First-principles data

Q: What does r2SCAN give for ErRhSn [P-62m]?
A: The per-axis rms displacement of Er atoms from equilibrium at 0 K is 0.034 angstrom, the per-axis rms displacement of Rh atoms from equilibrium at 0 K is 0.039 angstrom and the per-axis rms displacement of Sn atoms from equilibrium at 0 K is 0.036 angstrom.

Task: estimate the r2SCAN result for B₂BaO₆Pt [R3̄].
Answer: per-axis rms displacement of Ba atoms from equilibrium at 0 K 0.038 angstrom, per-axis rms displacement of Pt atoms from equilibrium at 0 K 0.026 angstrom, per-axis rms displacement of B atoms from equilibrium at 0 K 0.051 angstrom and per-axis rms displacement of O atoms from equilibrium at 0 K 0.057 angstrom

Q: What does r2SCAN+rVV10 give for ordered CdSe₀.₅S₀.₅ [P4̄m2]?
A: The per-axis rms displacement of Cd atoms from equilibrium at 0 K is 0.048 angstrom, the per-axis rms displacement of Se atoms from equilibrium at 0 K is 0.046 angstrom and the per-axis rms displacement of S atoms from equilibrium at 0 K is 0.054 angstrom.

Q: What does r2SCAN give for Si(SeO3)2 [P21/c]?
A: The per-axis rms displacement of Si atoms from equilibrium at 0 K is 0.041 angstrom, the per-axis rms displacement of Se atoms from equilibrium at 0 K is 0.036 angstrom and the per-axis rms displacement of O atoms from equilibrium at 0 K is 0.055 angstrom.

Task: estimate the r2SCAN result for C₃Ca₃Se [P6̄m2].
Answer: per-axis rms displacement of Ca atoms from equilibrium at 0 K 0.054 angstrom, per-axis rms displacement of C atoms from equilibrium at 0 K 0.067 angstrom and per-axis rms displacement of Se atoms from equilibrium at 0 K 0.043 angstrom

Task: estimate the r2SCAN result for FeGaRhTi [F4̄3m].
Answer: per-axis rms displacement of Ti atoms from equilibrium at 0 K 0.039 angstrom, per-axis rms displacement of Fe atoms from equilibrium at 0 K 0.038 angstrom, per-axis rms displacement of Rh atoms from equilibrium at 0 K 0.032 angstrom and per-axis rms displacement of Ga atoms from equilibrium at 0 K 0.037 angstrom

Q: What does r2SCAN give for CuHfS₄Y [Imma]?
A: The per-axis rms displacement of Y atoms from equilibrium at 0 K is 0.041 angstrom, the per-axis rms displacement of Cu atoms from equilibrium at 0 K is 0.054 angstrom, the per-axis rms displacement of Hf atoms from equilibrium at 0 K is 0.034 angstrom and the per-axis rms displacement of S atoms from equilibrium at 0 K is 0.050 angstrom.

Q: What does r2SCAN+rVV10 give for NiS6F2 [C2/m]?
A: The per-axis rms displacement of Ni atoms from equilibrium at 0 K is 0.049 angstrom, the per-axis rms displacement of S atoms from equilibrium at 0 K is 0.057 angstrom and the per-axis rms displacement of F atoms from equilibrium at 0 K is 0.079 angstrom.

Task: estimate the r2SCAN result for Ir₂Ni [Immm].
Answer: per-axis rms displacement of Ni atoms from equilibrium at 0 K 0.039 angstrom and per-axis rms displacement of Ir atoms from equilibrium at 0 K 0.026 angstrom

Q: What does r2SCAN give for Ba₈O₂₄Sb₄Zr₃ [I4/mmm]?
A: The per-axis rms displacement of Ba atoms from equilibrium at 0 K is 0.036 angstrom, the per-axis rms displacement of Zr atoms from equilibrium at 0 K is 0.031 angstrom, the per-axis rms displacement of Sb atoms from equilibrium at 0 K is 0.028 angstrom and the per-axis rms displacement of O atoms from equilibrium at 0 K is 0.059 angstrom.

Q: What does r2SCAN give for Ca₂S₄Zr [Pbam]?
A: The per-axis rms displacement of Ca atoms from equilibrium at 0 K is 0.055 angstrom, the per-axis rms displacement of Zr atoms from equilibrium at 0 K is 0.043 angstrom and the per-axis rms displacement of S atoms from equilibrium at 0 K is 0.052 angstrom.

Q: What does r2SCAN+rVV10 give for α-manganese monotelluride?
A: The per-axis rms displacement of Mn atoms from equilibrium at 0 K is 0.054 angstrom and the per-axis rms displacement of Te atoms from equilibrium at 0 K is 0.039 angstrom.

Q: What does r2SCAN give for ordered Ga₀.₅Al₀.₅As₀.₅P₀.₅ [R3m]?
A: The per-axis rms displacement of Ga atoms from equilibrium at 0 K is 0.043 angstrom, the per-axis rms displacement of Al atoms from equilibrium at 0 K is 0.051 angstrom, the per-axis rms displacement of As atoms from equilibrium at 0 K is 0.040 angstrom and the per-axis rms displacement of P atoms from equilibrium at 0 K is 0.047 angstrom.

Task: estimate the r2SCAN result for double perovskite Ca₂InNbO₆.
Answer: per-axis rms displacement of Ca atoms from equilibrium at 0 K 0.049 angstrom, per-axis rms displacement of In atoms from equilibrium at 0 K 0.032 angstrom, per-axis rms displacement of Nb atoms from equilibrium at 0 K 0.031 angstrom and per-axis rms displacement of O atoms from equilibrium at 0 K 0.058 angstrom

Q: What does r2SCAN give for BiMgO₅V [P2₁/c]?
A: The per-axis rms displacement of Bi atoms from equilibrium at 0 K is 0.031 angstrom, the per-axis rms displacement of Mg atoms from equilibrium at 0 K is 0.051 angstrom, the per-axis rms displacement of V atoms from equilibrium at 0 K is 0.038 angstrom and the per-axis rms displacement of O atoms from equilibrium at 0 K is 0.061 angstrom.

Q: What does r2SCAN+rVV10 give for NdRbSe₂ [R3̄m]?
A: The per-axis rms displacement of Rb atoms from equilibrium at 0 K is 0.051 angstrom, the per-axis rms displacement of Nd atoms from equilibrium at 0 K is 0.037 angstrom and the per-axis rms displacement of Se atoms from equilibrium at 0 K is 0.044 angstrom.

Task: estimate the r2SCAN result for Bi4Ti3O12 [Pc].
Answer: per-axis rms displacement of Bi atoms from equilibrium at 0 K 0.034 angstrom, per-axis rms displacement of Ti atoms from equilibrium at 0 K 0.039 angstrom and per-axis rms displacement of O atoms from equilibrium at 0 K 0.060 angstrom

Task: estimate the r2SCAN+rVV10 result for C₉H₇NO₄Zn [C2/c].
Answer: per-axis rms displacement of N atoms from equilibrium at 0 K 0.054 angstrom, per-axis rms displacement of H atoms from equilibrium at 0 K 0.147 angstrom, per-axis rms displacement of Zn atoms from equilibrium at 0 K 0.046 angstrom, per-axis rms displacement of C atoms from equilibrium at 0 K 0.059 angstrom and per-axis rms displacement of O atoms from equilibrium at 0 K 0.064 angstrom

Q: What does r2SCAN+U give for F₆InMnMo [P3̄1c]?
A: The per-axis rms displacement of Mn atoms from equilibrium at 0 K is 0.052 angstrom, the per-axis rms displacement of In atoms from equilibrium at 0 K is 0.056 angstrom, the per-axis rms displacement of Mo atoms from equilibrium at 0 K is 0.044 angstrom and the per-axis rms displacement of F atoms from equilibrium at 0 K is 0.074 angstrom.

Task: estimate the r2SCAN result for GaN₄TaZn₂ [Pmn2₁].
Answer: per-axis rms displacement of Zn atoms from equilibrium at 0 K 0.041 angstrom, per-axis rms displacement of Ga atoms from equilibrium at 0 K 0.036 angstrom, per-axis rms displacement of Ta atoms from equilibrium at 0 K 0.027 angstrom and per-axis rms displacement of N atoms from equilibrium at 0 K 0.051 angstrom

Q: What does r2SCAN give for Cu₈O₇ [Cm]?
A: The per-axis rms displacement of Cu atoms from equilibrium at 0 K is 0.044 angstrom and the per-axis rms displacement of O atoms from equilibrium at 0 K is 0.056 angstrom.

Task: estimate the r2SCAN result for AlAuTi [P6₃/mmc].
Answer: per-axis rms displacement of Ti atoms from equilibrium at 0 K 0.044 angstrom, per-axis rms displacement of Au atoms from equilibrium at 0 K 0.033 angstrom and per-axis rms displacement of Al atoms from equilibrium at 0 K 0.055 angstrom

Task: estimate the r2SCAN+U result for CuCoO3 [R-3].
Answer: per-axis rms displacement of Cu atoms from equilibrium at 0 K 0.035 angstrom, per-axis rms displacement of Co atoms from equilibrium at 0 K 0.032 angstrom and per-axis rms displacement of O atoms from equilibrium at 0 K 0.049 angstrom

Q: What does r2SCAN give for pyrochlore gadolinium iridate?
A: The per-axis rms displacement of Gd atoms from equilibrium at 0 K is 0.033 angstrom, the per-axis rms displacement of Ir atoms from equilibrium at 0 K is 0.024 angstrom and the per-axis rms displacement of O atoms from equilibrium at 0 K is 0.053 angstrom.